DFT results

compound; symmetry; theory; density of states within about 0.2 eV of the Fermi level [states/eV per atom]; spin polarisation near the Fermi level [%]; largest spin moment on one atom [μB]
RhCuAg4; Pmmm; N12; 0.597; -25.49; 0.407